Computed values

Task: estimate the r2SCAN ΔSCF result for an In atom (with a share of the trapped electrons; neighbours O at 2.08, 2.10 and 2.11 Å; nearest metal In at 2.95 Å; 6.15 Å from the defect) at an O vacancy holding one H (charge -1; as H on metal; the missing O was bonded to 3 In; nearest metals In at 1.9 Å, In at 2.0 Å, In at 2.2 Å, Zn at 3.0 Å and In at 3.1 Å) in amorphous InGaZnO4 (remark: not checked against measurements; a learned potential made the glass; it may ionize in a larger cell; metals trap two of the electrons, and in HSE06 such forms are almost never as stable as charge +1; without the cell's charged background, about 0.2 eV higher per unit of positive charge).
Answer: core-level In 3d binding-energy shift (relative to its element's mean in the defect-free film) -0.46 eV